gas-phase reaction Nb(NEt2)5 + H2O → Nb(NEt2)4(OH) + HNEt2
functional: ωB97M-V//PBE0-D3(BJ)
remark: not checked against measurements; the barrier from the reactants' complex may be much higher
single-step enthalpy barrier at 298 K from separated reactants: 6.6 kJ mol⁻¹
ΔG‡ (298 K, 1 bar), one step, relative to separated reactants: 57 kJ mol⁻¹
ΔG‡ (500 K, 1 bar), one step, relative to separated reactants: 90 kJ mol⁻¹
ΔG‡ (700 K, 1 bar), one step, relative to separated reactants: 122 kJ mol⁻¹

the gas-phase silylation WOCl4 + SiHCl3 → WO(SiCl3)Cl3 + HCl
functional: CCSD(T)//ωB97X-D3(BJ)
remark: not checked against measurements; its basis overbinds saddles with such heavy atoms, so the barrier is probably too low
singlet TS enthalpy relative to isolated reactants (T = 298 K): 152.1 kJ mol⁻¹

gas-phase reaction V(OMe)4 → VH(OMe)3 + HCHO
functional: PBE0-D3(BJ)
remark: not checked against measurements; the saddle lies below the separated products
ΔH‡ (298 K), one step: 226.0 kJ mol⁻¹
entropy change from reactants to transition state at 298 K and 1 bar, one step: -3 J/(mol K)

gas-phase reaction BH2(NHMe) → BH3 + HN=CH2
functional: CCSD(T)//PBE0-D3(BJ)
remark: not checked against measurements; the saddle lies below the separated products
ΔH‡ (298 K), one step: 239.1 kJ mol⁻¹

gas-phase ligand-exchange reaction of MoO2Br2 with SiH3N(CH3)2 to form MoO2(N(CH3)2)Br and SiH3Br
functional: PW6B95-D3(BJ)//ωB97X-D3(BJ)
remark: not checked against measurements
singlet TS enthalpy relative to isolated reactants (T = 298 K): 23.3 kJ mol⁻¹

gas-phase reaction LuEt3 → LuHEt2 + C2H4
functional: CCSD(T)//PBE0-D3(BJ)
remark: not checked against measurements; the saddle lies below the separated products
ΔH‡ (298 K), one step: 74.7 kJ mol⁻¹

the gas-phase reaction NbH(OEt)4 → Nb(OEt)3 + EtOH
functional: PBE0-D3(BJ)
remark: not checked against measurements; the saddle lies below the separated products
ΔH‡ (298 K), one step: 197.5 kJ mol⁻¹
entropy change from reactants to transition state at 298 K and 1 bar, one step: 10 J/(mol K)

vapor-phase ligand metathesis of Hf(CH3O)4 with Si2H6 giving HfH(CH3O)3 and CH3OSiH2SiH3
functional: PW6B95-D3(BJ)//ωB97X-D3(BJ)
remark: not checked against measurements; the saddle lies below the separated products
singlet TS enthalpy relative to isolated reactants (T = 298 K): 29.3 kJ mol⁻¹

gas-phase reaction Si(NHiPr)(NMe2)3 → SiH(NMe2)3 + HN=CMe2
functional: ωB97M(2)//PBE0-D3(BJ)
remark: not checked against measurements
ΔH‡ (298 K), one step: 305.9 kJ mol⁻¹

the gas-phase reaction PdCp(allyl) + H2O → PdCp(OH) + propene
functional: CCSD(T)//PBE0-D3(BJ)
remark: not checked against measurements; the saddle lies below the separated products; the products need a change of spin; the barrier from the reactants' complex may be much higher
single-step enthalpy barrier at 298 K from separated reactants: 114.9 kJ mol⁻¹

gas-phase reaction Ru(cymene) + Si(OH)4 → RuH(OSi(OH)3)(cymene), second reactant: a molecular model of a silanol, in a model with no Si-H; surface modeled: silica; cymene: p-cymene
functional: PW6B95-D3(BJ)//ωB97X-D3(BJ) (ωB97X-V for some structures)
remark: not checked against measurements; another of the model's groups binds in the highest saddle, which may lie too low
enthalpy of activation at 298 K (triplet pathway, from separated reactants): 16.2 kJ mol⁻¹

gas-phase reaction ZnH(vinyl) → ZnH2 + C2H2
functional: PBE0-D3(BJ)
remark: not checked against measurements
ΔH‡ (298 K), one step: 229.6 kJ mol⁻¹
entropy change from reactants to transition state at 298 K and 1 bar, one step: -1 J/(mol K)

gas-phase reaction Sn(NEt2)4 → SnH(NEt2)3 + EtN=CHMe
functional: ωB97M(2)//PBE0-D3(BJ)
remark: not checked against measurements
ΔH‡ (298 K), one step: 212.2 kJ mol⁻¹

gas-phase reaction TaMe5 + H2S → TaMe4(SH) + CH4
functional: PBE0-D3(BJ)
remark: not checked against measurements; the barrier from the reactants' complex may be much higher
single-step enthalpy barrier at 298 K from separated reactants: 13.6 kJ mol⁻¹
single-step activation entropy from isolated reactants at T = 298 K, p = 1 bar: -169 J/(mol K)

the gas-phase reaction CH2C(OH)CHCO → CH2CCCO + H2O
functional: CCSD(T)//PBE0-D3(BJ)
remark: the same calculation in ωB97M-V missed its lab check on main-group barriers
enthalpy of activation at 298 K for a single step: 270.0 kJ mol⁻¹

vapor-phase ligand metathesis of AlCl3 with SiH(CH3)3 giving AlHCl2 and SiCl(CH3)3
functional: CCSD(T)//ωB97X-D3(BJ)
remark: not checked against measurements
singlet TS enthalpy relative to isolated reactants (T = 298 K): 47.1 kJ mol⁻¹

the gas-phase reaction WO2Cl2 + H2O → WO2Cl(OH) + HCl
functional: ωB97M(2)//PBE0-D3(BJ)
remark: not checked against measurements; the barrier from the reactants' complex may be much higher
single-step enthalpy barrier at 298 K from separated reactants: 41.3 kJ mol⁻¹

the gas-phase reaction Ti(C5Me5)Et3 → Ti(C5Me5)HEt2 + C2H4
functional: ωB97M-V//PBE0-D3(BJ)
remark: not checked against measurements
ΔH‡ (298 K), one step: 133.0 kJ mol⁻¹
Gibbs free energy of activation at 298 K and 1 bar (one step): 135 kJ mol⁻¹
Gibbs free energy of activation at 500 K and 1 bar (one step): 137 kJ mol⁻¹
Gibbs free energy of activation at 700 K and 1 bar (one step): 138 kJ mol⁻¹

gas-phase reaction SbH2(NCO) → SbH + HNCO
functional: CCSD(T)//PBE0-D3(BJ)
remark: not checked against measurements; the products need a change of spin
ΔH‡ (298 K), one step: 200.9 kJ mol⁻¹

gas-phase abstraction MoH2Cp2 + NH2 → MoHCp2 + NH3
functional: PBE0-D3(BJ)//ωB97X-D3(BJ)
remark: the same calculation in ωB97M-V missed its lab check on activation energies
ΔH‡ (298 K, doublet path, vs. separated reactants): -13.5 kJ mol⁻¹

the gas-phase reaction cyclo[CH(CH2CH3)CH2CH2CH2CH2CH2] → cyclo[C(CH2CH3)CH2CH2CH2CH2CH] + H2
functional: ωB97M-V
remark: this method missed its lab check on main-group barriers
enthalpy of activation at 298 K for a single step: 444.6 kJ mol⁻¹
Eyring activation entropy at 298 K and 1 bar (single step): -1 J/(mol K)

gas-phase reaction AlHI2 → AlI + HI
functional: ωB97M-V//PBE0-D3(BJ)
remark: this method missed its lab check on main-group barriers
enthalpy of activation at 298 K for a single step: 249.6 kJ mol⁻¹

gas-phase abstraction Ir(acac)(cod) + OH → Ir(cyclo[CH2CH2CHCHCH2CHCHCH])(acac) + H2O, acac: acetylacetonate, cod: 1,5-cyclooctadiene
functional: r2SCAN-D4//ωB97X-D3(BJ)
remark: the same calculation in ωB97M-V missed its lab check on activation energies
ΔH‡ (298 K, doublet path, vs. separated reactants): -44.9 kJ mol⁻¹

gas-phase reaction Ta(NtBu)H(NMe2)2 → Ta(NtBu)(NMe2) + HNMe2
functional: r2SCAN-D4//PBE0-D3(BJ)
remark: not checked against measurements; the saddle lies below the separated products
ΔH‡ (298 K), one step: 238.7 kJ mol⁻¹

gas-phase reaction Te(NEtMe)2 + H2O → Te(NEtMe)(OH) + HNEtMe
functional: ωB97M(2)//PBE0-D3(BJ)
remark: not checked against measurements; the barrier from the reactants' complex may be much higher
single-step enthalpy barrier at 298 K from separated reactants: 34.0 kJ mol⁻¹

gas-phase reaction SiMe3(NMe2) + H2O → SiMe3(OH) + HNMe2
functional: ωB97M(2)//PBE0-D3(BJ)
remark: not checked against measurements; the barrier from the reactants' complex may be much higher
single-step enthalpy barrier at 298 K from separated reactants: 81.1 kJ mol⁻¹

gas-phase reaction GaCl2(OMe) → GaHCl2 + HCHO
functional: ωB97M(2)//PBE0-D3(BJ)
remark: not checked against measurements
ΔH‡ (298 K), one step: 163.7 kJ mol⁻¹

the gas-phase insertion SiCl(CH3)3 + SiH2 → CH3SiH2SiCl(CH3)CH3
functional: PW6B95-D3(BJ)//ωB97X-D3(BJ)
remark: the same calculation in ωB97M-V missed its lab check on activation energies
singlet TS enthalpy relative to isolated reactants (T = 298 K): 15.0 kJ mol⁻¹

gas-phase reaction Nb(NEt2)5 + NH3 → Nb(NH2)(NEt2)4 + HNEt2
functional: ωB97M-V//PBE0-D3(BJ)
remark: not checked against measurements; the barrier from the reactants' complex may be much higher
single-step enthalpy barrier at 298 K from separated reactants: 42.1 kJ mol⁻¹
ΔG‡ (298 K, 1 bar), one step, relative to separated reactants: 93 kJ mol⁻¹
ΔG‡ (500 K, 1 bar), one step, relative to separated reactants: 126 kJ mol⁻¹
ΔG‡ (700 K, 1 bar), one step, relative to separated reactants: 157 kJ mol⁻¹

gas-phase reaction Sb(iBu)3 → SbH(iBu)2 + Me2C=CH2
functional: CCSD(T)//PBE0-D3(BJ)
remark: not checked against measurements
ΔH‡ (298 K), one step: 246.0 kJ mol⁻¹

gas-phase reaction Al(CH3CH(CH3)O)(CH3)2 + cyclo[NHSiH2NHSiH2] → Al(cyclo[NSiH2NHSiH2])(CH3)2 + CH3CH(CH3)OH, second reactant: a molecular model of a silazane ring of two Si; surface modeled: silicon nitride
functional: PBE0-D3(BJ)//ωB97X-D3(BJ)
remark: not checked against measurements; the saddle lies below the separated products; a structure keeps a stray imaginary mode
singlet TS enthalpy relative to isolated reactants (T = 298 K): -48.9 kJ mol⁻¹

the gas-phase reaction TaI5 + HF → TaFI4 + HI
functional: ωB97M-V//PBE0-D3(BJ)
remark: not checked against measurements; the barrier from the reactants' complex may be much higher
single-step enthalpy barrier at 298 K from separated reactants: 3.6 kJ mol⁻¹
ΔG‡ (298 K, 1 bar), one step, relative to separated reactants: 45 kJ mol⁻¹
ΔG‡ (500 K, 1 bar), one step, relative to separated reactants: 74 kJ mol⁻¹
ΔG‡ (700 K, 1 bar), one step, relative to separated reactants: 103 kJ mol⁻¹